wz-AlN:Sr,Sn with 12.5% Sr and 12.5% Sn as percentages of all cation sites, cell and ions relaxed to zero stress, single Al36Sr6Sn6N48 SQS cell; DFT-LDA (remark: the same calculation in r2SCAN+rVV10 missed its lab check); high-frequency dielectric constant perpendicular to the c axis: 5.34; optical dielectric constant along the c-axis: 5.52
clean (-111)-oriented monoclinic ZrO2 surface, C atom (bonded to H and 2 C) of intact adsorbed acetylacetone (enol), at a coverage of 0.75/nm²; r2SCAN+rVV10 (remark: at best metastable, as a reacted form is lower); length of the C–H bond: 1.08 angstrom; shortest C-C bond distance: 1.35 angstrom; longest C–C bond length: 1.50 angstrom; z coordinate relative to the highest non-hydrogen atom of the slab without adsorbate: 2.0 angstrom
gaseous La(OMe), name: methoxolanthanum; r2SCAN-D4//ωB97X-D3(BJ) (remark: not checked against measurements; not a one-electron transition, so may not be a spectrum's first strong band); ionization energy without geometry relaxation: 5.27 eV
amorphous In2O3, O atom (bonded to 4 In; 3.54 Å from the defect) at an O vacancy holding one H (charge +1; as H on metal; the missing O was bonded to 4 In; nearest metals In at 1.8 Å, In at 2.6 Å, In at 2.6 Å, In at 3.6 Å and In at 3.6 Å); r2SCAN meta-GGA (remark: such values missed their lab check; a learned potential made the glass; includes a lasting rearrangement of the glass); nuclear quadrupole coupling constant C_Q of ¹⁷O: -1.93 MHz; EFG asymmetry parameter η: 0.61
bare copper(111), benzaldehyde adsorbed, simulation cell cross-section 0.88 nm²; r2SCAN+rVV10; energy change on adsorption of the intact molecule (negative if bound): -1.09 eV
Si substituting for Mo at the Σ5 (310)[001] symmetric tilt grain boundary in bcc Mo, one Si per 0.31 nm² of grain boundary, 0 K tensile test along the boundary normal without Poisson contraction, 52-site bicrystal, smallest width 5.2 Å, boundary separation 13 Å, strain referenced to the pristine bicrystal length, tensile positive; DFT (PBEsol) (remark: not fully relaxed); normal stress σn (ε = 12.75%): 20.1 GPa; normal stress σn (ε = 13.5%): 20.4 GPa; normal stress σn (ε = 15%): 20.2 GPa
clean Si0.25Ge0.75(001)-2×1, reaction SiH4(g) → SiH3* + H* (dissociative adsorption) at the two atoms of one dimer (bare Si and bare Si), 2.51 nm² cell; transition-state theory on HSE06-D3(BJ)//r2SCAN+rVV10 (remark: r2SCAN+rVV10 missed its lab check on barriers; one random arrangement of the alloy); log₁₀ of the rate of crossing the barrier from the gas, per free site, in s⁻¹, at p = 1 Torr and T = 300 °C: 3.7; log₁₀ of the rate of crossing the barrier from the gas, per free site, in s⁻¹, at p = 1 Torr and T = 400 °C: 3.6; log₁₀ of the rate of crossing the barrier from the gas, per free site, in s⁻¹, at p = 1 Torr and T = 500 °C: 3.5; log10(k/s⁻¹) from the adsorbed state at 300 °C: 9.8; log10(k/s⁻¹) from the adsorbed state at 400 °C: 10.1; log10(k/s⁻¹) from the adsorbed state at 500 °C: 10.3
SiI2CH3* → CH3* + SiI2* on the Si-terminated ZrSi2(021) surface (c < a < b); RPBE//rev-vdW-DF2 (remark: only an estimate, as no saddle converged); activation energy (Ea) relative to the adsorbed reactant state: 1.47 eV
InGaZnO4 (amorphous, quench rate = 270 K/ps), 24 In atoms, melt-quench model no. 2, without defects; LAK on r2SCAN geometries (remark: such values missed their lab check, which had only other elements; a learned potential made the glass); mean abs(C_Q) of In-115 over all sites: 220 MHz; mean abs(C_Q) of ¹¹⁵In (11 sites, In–O CN = 5): 225 MHz; mean abs(C_Q) of ¹¹⁵In (12 sites, In–O CN = 6): 212 MHz
a-InGaZnO (In:Ga:Zn = 2:2:1), In atom (with a share of the trapped electrons; neighbours O at 2.17, 2.18, 2.20 and 2.25 Å; nearest metal Ga at 2.64 Å; 2.79 Å from the defect) at interstitial H (charge -1; as a hydroxyl; nearest metals Ga at 2.7 Å, In at 2.7 Å, In at 2.8 Å, In at 2.9 Å and In at 3.1 Å); r2SCAN meta-GGA (remark: a learned potential made the glass; metals trap two of the electrons, and in HSE06 such forms are almost never as stable as charge +1); s-electron gain inside the atomic sphere vs. the same atom with no defect: 0.09
silicon nitride wet-etch step in which aqueous H3O⁺ breaks the Si-N bond of the model cluster Si(NH2)2F-NHSiH3 by acid hydrolysis, 6 extra explicit H2O, [etchant] = 1 M, associative pathway; ωB97M-V/SMD//B3LYP-D4 (remark: this method missed its lab check); Gibbs energy of the Si–O bond-forming transition state TS4 referenced to infinitely separated reactants at 25 °C: -43.7 kJ mol⁻¹; free energy ΔG of the fourth reaction intermediate referenced to infinitely separated reactants (adduct, 25 °C): -64.0 kJ mol⁻¹; free-energy difference at 25 °C (fifth intermediate, an adduct, minus separated reactants): -39.8 kJ mol⁻¹; Gibbs energy of the sixth transition state relative to the separated reactants (2 H transfers, 25 °C): -32.6 kJ/mol; ΔG(isolated reactants → adduct IM6) at 25 °C: -95.8 kJ mol⁻¹; Gibbs energy of the seventh transition state relative to the separated reactants (Si-N breaks, 25 °C): -76.7 kJ/mol
clean W(110) vs. a-Si3N4, σ(NH2) = 4.3 nm⁻², σ(NH) = 4.3 nm⁻², initial uptake of tetrakis(dimethylamido)molybdenum after the inhibitor aniline (100 Pa; a layer with a one-molecule gap in each cell wherever it stays), at 10 Pa precursor; transition-state theory on r2SCAN+rVV10 (no better than guessing on published processes) (remark: this method missed its lab check on sticking probabilities; first steps on ideal surfaces, not a film's selectivity; one patch of a glass that a learned potential made; the reference surface relaxed to a lower form; the slab has a lower form; this approach missed its lab check on selectivity; uptake on W(110) may be too high); log10 of the W(110)/Si3N4 uptake rate ratio at 150 °C: 5.5; log10 of the W(110)/Si3N4 uptake rate ratio at 250 °C: 5.7; log10 of the W(110)/Si3N4 uptake rate ratio at 350 °C: 5.9
rutile SnO2 (space group P42/mnm, no. 136), fluorine-on-oxygen substitution (FO), charge state +1; r2SCAN meta-GGA (remark: such values missed their lab check, which had only other elements); initial-state Sn 3d core-level binding-energy shift relative to the perfect crystal (single atom 2.2 Å from the defect center, lower value of the 2 inequivalent sites at that distance): 0.65 eV; mean Sn 3d BE shift vs. defect-free bulk in the initial-state approximation (2 atoms 2.2 Å from the defect centre, higher-valued of 2 groups at this distance): 0.74 eV
gaseous SiH(CH3)3, 10 Pa in 100 Pa of N2; unimolecular rate theory on ωB97M(2)//PBE0-D3(BJ) (remark: the same calculation in ωB97M-V missed its lab check on main-group rates); base-10 logarithm of the total one-step unimolecular dissociation rate in s⁻¹ at 100 °C: -31.6; base-10 logarithm of the total one-step unimolecular dissociation rate in s⁻¹ at 200 °C: -22.0; base-10 logarithm of the total one-step unimolecular dissociation rate in s⁻¹ at 300 °C: -15.7; base-10 logarithm of the total one-step unimolecular dissociation rate in s⁻¹ at 400 °C: -11.0; T_dec (total one-step unimolecular decomposition rate = 0.01 s⁻¹): 700 °C
H2 adsorbed on Si/Ti-terminated C54-TiSi2(131) (axes a < b < c); rev-vdW-DF2; minimum bond length from adsorbed-species hydrogen to surface titanium: 2.10 angstrom; H–H bond length in the adsorbate: 0.78 angstrom
Co (space group P63/mmc), under a constant hydrostatic pressure of 4 GPa, in tension along [2-1-10], other stresses relaxed, stress and strain counted from the hydrostatic state; DFT (PBEsol); minimum Co–Co distance at maximum stress among atoms that are neighbors in the unstrained crystal: 2.41 angstrom; d_max(Co–Co) at peak stress over the neighbour pairs of the undeformed lattice: 2.65 angstrom